Relaxed structures from a DFT study of Cl on C's site next to Ga on Si's site in SiC (P63mc); 4H polytype

They can include metastable forms, forms that only their symmetry keeps from distorting, and reference structures, such as a clean host or a free molecule. Many lattices were held, and may come from another functional. Learned potentials proposed many of the starting structures, and made any amorphous part.

A supercell with the defect (47 C, 1 Cl, 1 Ga and 47 Si atoms), relaxed in r2SCAN:
96
Lattice="9.2337 5.3311 0 -9.2337 5.3311 0 0 5.3311 10.0772" pbc="T T T"
Si 0.003 0.007 0.004
Si -1.529 2.672 0.001
Si 1.539 2.672 0.002
Si -6.157 5.319 0.001
Si -3.077 5.32 0.001
Si -0.004 5.338 0.004
Si -1.539 8.002 0.003
Si 1.53 8.003 0
C 2.965 5.392 1.843
C 6.268 5.392 1.841
C -4.617 7.866 1.846
C -1.521 2.681 1.892
C 1.541 2.672 1.889
C -6.158 5.309 1.887
C -3.077 5.31 1.888
C -0.022 5.339 1.893
C -1.541 8.002 1.889
C 1.523 8.012 1.89
C 4.618 7.981 1.881
C 0.021 10.67 1.894
Ga 4.617 4.439 2.172
Si 0.008 1.784 2.519
Si -4.617 4.423 2.513
Si -1.543 4.444 2.525
Si 1.517 4.455 2.5
Si -6.16 7.087 2.506
Si -3.075 7.088 2.508
Si -0.006 7.115 2.518
Si 3.057 7.118 2.496
Si 6.178 7.118 2.495
Si -1.517 9.786 2.5
Si 1.544 9.774 2.524
C -1.549 4.442 4.419
C 1.508 4.442 4.408
C -6.212 7.089 4.384
C -3.025 7.092 4.389
C -0.006 7.114 4.414
C 3.061 7.134 4.409
C 6.172 7.138 4.407
C 4.616 9.73 4.397
C -1.508 9.773 4.407
C 1.549 9.77 4.419
C 0.006 12.444 4.416
Cl -4.614 9.76 4.516
Si -0.043 5.347 5.044
Si -7.694 7.992 5.042
Si -1.541 7.993 5.042
Si 1.512 8.023 5.046
Si 4.616 7.996 5.045
Si 7.718 8.024 5.046
Si 0.043 10.677 5.045
Si -3.115 5.321 5.072
Si 3.114 10.653 5.071
Si 2.78 5.502 5.158
Si -2.771 10.842 5.161
Si -4.62 7.326 5.283
C 0 5.333 6.927
C -1.541 8 6.924
C 1.53 7.995 6.932
C 4.616 7.992 6.929
C 0.001 10.665 6.927
C -1.53 13.329 6.932
C 1.541 13.33 6.924
C -4.614 8.013 6.992
C 3.046 10.632 6.955
C 6.188 10.634 6.957
C -6.177 10.671 6.952
C -3.055 10.673 6.954
Si 4.615 11.514 7.522
Si -1.536 6.216 7.556
Si 1.51 6.236 7.582
Si -6.16 8.882 7.568
Si -3.074 8.883 7.569
Si -0.001 8.896 7.562
Si 3.063 8.879 7.572
Si 6.167 8.882 7.571
Si 1.533 11.546 7.556
Si -4.618 11.551 7.554
Si -1.511 11.567 7.582
Si 0 14.226 7.562
C -1.519 6.237 9.437
C -4.618 11.522 9.428
C 4.615 11.534 9.447
C 1.518 11.567 9.437
C 1.538 6.225 9.463
C -6.164 8.881 9.454
C -3.072 8.881 9.456
C 0.001 8.896 9.452
C 3.08 8.878 9.461
C 6.152 8.878 9.46
C -1.541 11.557 9.463
C -0.004 14.227 9.454
Si 3.05 10.679 10.046
Si 6.183 10.679 10.045
Si -4.617 13.286 10.056
Si 4.617 13.31 10.061

A supercell with the defect (47 C, 1 Cl, 1 Ga and 47 Si atoms), relaxed in HSE06:
96
Lattice="9.2337 5.3311 0 -9.2337 5.3311 0 0 5.3311 10.0772" pbc="T T T"
Si 0.003 0.007 0.003
Si -1.529 2.672 0
Si 1.539 2.673 0.002
Si -6.157 5.32 0
Si -3.077 5.32 0.001
Si -0.003 5.338 0.003
Si -1.539 8.003 0.003
Si 1.53 8.003 0
C 2.965 5.392 1.843
C 6.268 5.392 1.841
C -4.617 7.866 1.846
C -1.521 2.681 1.892
C 1.541 2.672 1.889
C -6.158 5.309 1.887
C -3.077 5.31 1.888
C -0.023 5.339 1.893
C -1.541 8.002 1.889
C 1.523 8.012 1.89
C 4.617 7.981 1.881
C 0.021 10.67 1.894
Ga 4.617 4.44 2.169
Si 0.008 1.783 2.519
Si -4.617 4.423 2.513
Si -1.543 4.444 2.524
Si 1.516 4.455 2.499
Si -6.16 7.086 2.506
Si -3.075 7.087 2.508
Si -0.007 7.115 2.518
Si 3.056 7.119 2.496
Si 6.179 7.119 2.495
Si -1.516 9.786 2.499
Si 1.543 9.774 2.524
C -1.549 4.441 4.419
C 1.508 4.442 4.408
C -6.212 7.087 4.385
C -3.024 7.09 4.39
C -0.006 7.113 4.414
C 3.061 7.134 4.409
C 6.172 7.138 4.407
C 4.616 9.731 4.397
C -1.508 9.773 4.408
C 1.548 9.769 4.418
C 0.005 12.444 4.416
Cl -4.614 9.763 4.522
Si -0.044 5.346 5.044
Si -7.695 7.991 5.041
Si -1.541 7.992 5.041
Si 1.512 8.023 5.045
Si 4.616 7.997 5.045
Si 7.719 8.025 5.046
Si 0.043 10.676 5.044
Si -3.112 5.319 5.071
Si 3.111 10.651 5.07
Si 2.779 5.503 5.158
Si -2.771 10.842 5.161
Si -4.62 7.326 5.283
C 0.001 5.333 6.926
C -1.54 8 6.924
C 1.53 7.995 6.931
C 4.616 7.993 6.929
C 0 10.665 6.926
C -1.531 13.328 6.932
C 1.54 13.331 6.924
C -4.614 8.012 6.994
C 3.047 10.633 6.955
C 6.187 10.635 6.957
C -6.178 10.672 6.953
C -3.053 10.674 6.954
Si 4.615 11.514 7.525
Si -1.536 6.216 7.555
Si 1.509 6.236 7.584
Si -6.16 8.882 7.568
Si -3.073 8.883 7.569
Si -0.001 8.897 7.561
Si 3.063 8.879 7.571
Si 6.167 8.882 7.571
Si 1.533 11.547 7.555
Si -4.618 11.551 7.553
Si -1.511 11.568 7.584
Si 0 14.226 7.562
C -1.518 6.237 9.436
C -4.618 11.521 9.427
C 4.615 11.534 9.448
C 1.517 11.568 9.436
C 1.538 6.226 9.464
C -6.164 8.882 9.454
C -3.072 8.882 9.456
C 0.001 8.897 9.452
C 3.079 8.878 9.461
C 6.152 8.879 9.46
C -1.541 11.557 9.464
C -0.004 14.227 9.453
Si 3.049 10.679 10.045
Si 6.184 10.68 10.044
Si -4.617 13.285 10.055
Si 4.617 13.31 10.061

A supercell with the defect (47 C, 1 Cl, 1 Ga and 47 Si atoms), relaxed in PBEsol:
96
Lattice="9.2337 5.3311 0 -9.2337 5.3311 0 0 5.3311 10.0772" pbc="T T T"
Si 0.003 0.006 0.001
Si -1.531 2.67 -0.001
Si -0.004 5.338 -0.001
Si 1.531 8.001 -0.001
C 6.262 5.388 1.847
C -1.521 2.677 1.89
C 1.543 2.668 1.888
C -6.16 5.306 1.886
C -3.076 5.308 1.888
C -0.02 5.335 1.89
C 2.97 5.388 1.85
C -4.617 7.871 1.851
C -1.543 7.998 1.889
C 1.523 8.008 1.889
C 4.616 7.985 1.883
C 0.018 10.667 1.892
Ga 4.617 4.439 2.19
Si 0.008 1.78 2.518
Si -4.617 4.427 2.515
Si -1.539 4.439 2.521
Si 1.517 4.45 2.501
Si -6.161 7.082 2.501
Si -3.074 7.083 2.503
Si -0.007 7.11 2.516
Si 3.058 7.119 2.499
Si 6.175 7.12 2.498
Si -1.518 9.78 2.502
Si 1.539 9.77 2.521
C -1.539 4.436 4.418
C 1.502 4.428 4.403
C -6.204 7.074 4.394
C -3.037 7.079 4.399
C -0.008 7.109 4.409
C 3.068 7.141 4.404
C 6.162 7.152 4.396
C -1.503 9.755 4.401
C 1.54 9.765 4.417
C 4.615 9.753 4.409
C 0.009 12.441 4.411
Cl -4.61 9.754 4.538
Si -0.03 5.345 5.048
Si -7.702 7.988 5.044
Si -1.537 7.99 5.043
Si 1.511 8.009 5.049
Si 4.617 7.998 5.045
Si 0.028 10.676 5.05
Si -3.082 5.301 5.057
Si 7.718 8.009 5.05
Si 3.079 10.633 5.056
Si 2.737 5.525 5.178
Si -4.624 7.471 5.223
Si -2.694 10.888 5.195
C -0.003 5.33 6.928
C -1.54 7.998 6.924
C 1.534 7.999 6.933
C 4.616 7.99 6.929
C 3.066 10.645 6.938
C 6.169 10.645 6.941
C 0.008 10.66 6.93
C -1.532 13.334 6.934
C 1.538 13.329 6.924
C -4.615 7.985 6.981
C -6.171 10.663 6.963
C -3.061 10.663 6.968
Si -1.538 6.215 7.551
Si 1.511 6.234 7.573
Si -6.162 8.882 7.567
Si -3.074 8.881 7.569
Si 0.001 8.897 7.563
Si 3.067 8.881 7.567
Si 6.164 8.884 7.567
Si -4.618 11.543 7.554
Si 1.534 11.545 7.551
Si 4.616 11.512 7.561
Si -1.512 11.565 7.57
Si -0.004 14.227 7.564
C -1.522 6.234 9.434
C -4.619 11.526 9.431
C 1.52 11.566 9.434
C 1.536 6.226 9.46
C -6.163 8.88 9.452
C -3.075 8.88 9.455
C -0.001 8.895 9.452
C 3.079 8.882 9.458
C 6.15 8.882 9.458
C 4.615 11.537 9.458
C -1.539 11.558 9.459
C -0.003 14.225 9.455
Si 1.538 8.002 10.075
Si -6.159 10.653 10.073
Si -3.076 10.654 10.073
Si 3.047 10.676 10.053
Si 6.185 10.676 10.052
Si -4.617 13.29 10.055
Si -1.539 13.331 10.076
Si 4.616 13.318 10.067

A supercell with the defect (47 C, 1 Cl, 1 Ga and 47 Si atoms), relaxed in RPBE:
96
Lattice="9.2337 5.3311 0 -9.2337 5.3311 0 0 5.3311 10.0772" pbc="T T T"
Si 0.003 0.007 0.001
Si -1.529 2.671 0
Si -0.004 5.338 0
Si -1.539 8.002 -0.001
Si 1.53 8.002 -0.001
C 2.962 5.393 1.846
C 6.27 5.393 1.844
C -4.617 7.863 1.849
C -1.52 2.679 1.89
C 1.543 2.669 1.888
C -6.16 5.306 1.887
C -3.076 5.308 1.888
C -0.022 5.337 1.891
C -1.542 7.999 1.888
C 1.522 8.01 1.889
C 4.617 7.984 1.882
C 0.02 10.669 1.892
Ga 4.617 4.44 2.182
Si 0.009 1.781 2.518
Si -4.617 4.426 2.514
Si -1.54 4.441 2.523
Si 1.515 4.452 2.501
Si -6.161 7.082 2.502
Si -3.073 7.083 2.505
Si -0.007 7.112 2.517
Si 3.057 7.12 2.498
Si 6.177 7.121 2.496
Si -1.516 9.782 2.501
Si 1.541 9.771 2.523
C -1.542 4.438 4.418
C 1.504 4.431 4.403
C -6.209 7.08 4.389
C -3.03 7.083 4.395
C -0.008 7.11 4.41
C 3.068 7.141 4.404
C 6.164 7.148 4.398
C 4.615 9.746 4.405
C -1.505 9.76 4.402
C 1.542 9.766 4.418
C 0.007 12.441 4.412
Cl -4.612 9.753 4.54
Si -0.033 5.346 5.046
Si -7.7 7.989 5.043
Si -1.537 7.991 5.043
Si 1.512 8.012 5.048
Si 4.616 7.998 5.045
Si 7.718 8.013 5.049
Si 0.032 10.676 5.048
Si -3.09 5.307 5.061
Si 3.088 10.639 5.06
Si 2.746 5.521 5.174
Si -4.622 7.408 5.249
Si -2.722 10.871 5.182
C -0.002 5.331 6.927
C -1.54 8 6.924
C 1.533 7.999 6.933
C 4.616 7.991 6.929
C 3.06 10.641 6.944
C 6.175 10.642 6.946
C 0.005 10.662 6.928
C -1.532 13.333 6.934
C 1.539 13.33 6.924
C -4.615 7.995 6.988
C -6.173 10.665 6.962
C -3.059 10.667 6.965
Si -1.537 6.216 7.552
Si 1.511 6.235 7.576
Si -6.161 8.882 7.569
Si -3.073 8.883 7.57
Si 0.001 8.898 7.562
Si 3.066 8.881 7.569
Si 6.165 8.884 7.568
Si -4.618 11.545 7.554
Si 1.533 11.546 7.552
Si 4.615 11.513 7.55
Si -1.512 11.566 7.574
Si -0.003 14.227 7.563
C -1.52 6.236 9.433
C -4.618 11.524 9.43
C 1.518 11.567 9.434
C 1.537 6.226 9.461
C -6.163 8.88 9.453
C -3.073 8.88 9.456
C 0 8.896 9.452
C 3.08 8.881 9.459
C 6.151 8.881 9.459
C 4.615 11.535 9.455
C -1.54 11.558 9.461
C -0.003 14.226 9.454
Si 3.047 10.678 10.05
Si 6.186 10.678 10.048
Si 1.538 8.003 10.076
Si -6.158 10.652 10.075
Si -3.076 10.653 10.075
Si -4.617 13.287 10.055
Si 4.617 13.315 10.065
